First-principles data

Q: What does HSE06 give for an As_Zn center in LiNbO3-type ZnGeO3 [#161] (1 in 8) (remark: doubtful: it includes the strain energy of another functional's geometry)?
A: The energy of substitution is 4.66 eV.

Task: estimate the HISS result for the orthorhombic PdTa4(010) surface [#69] (9.0 Å film).
Answer: theoretical bandgap energy 0.00 eV

Q: What does HSE06 give for the (100) surface of MgCdS2 [Pna21] (7.1 Å film)?
A: The ⟨dNN⟩ is 2.399 Å, the film thickness (nucleus to nucleus) is 5.184 Å and the shortest interatomic distance is 2.332 Å.

Task: estimate the HSE06 result for a Sc_La center in double perovskite TiLa2MgO6 (1 in 8) (remark: doubtful: the cell isn't fully relaxed).
Answer: theoretical width of the largest electronic gap close to EF 5.017 eV and theoretical gap between the highest occupied and lowest unoccupied levels 5.017 eV

Q: What does rev-vdW-DF2 give for a Hf_Ta center (next to 7 Al, 5 Cu, 1 Ta and 3 W) in monoclinic Al4Cu4WTa3 [#8] (1 in 9)?
A: The electronic density of states near the Fermi level (within about 0.4 eV) is 0.461 states/eV per atom.

Task: estimate the HSE06 result for the tetragonal NiCo2(001) surface [#141] (10.3 Å film) (remark: doubtful).
Answer: DOS spin polarization near EF -9.03 %

Task: estimate the r2SCAN result for a W_Ni^0 center (next to 4 Mo and 8 W) in tetragonal ordered W1.5Mo1.5Ni [#99] (32-atom cell).
Answer: mean radial displacement of the defect's first coordination shell (positive outward) 0.072 Å and maximum change in position of a host atom 0.082 Å

Task: estimate the r2SCAN result for the (11-20) surface of KBiSTe [R3m] (6.4 Å film).
Answer: electron affinity (EA) 3.29 eV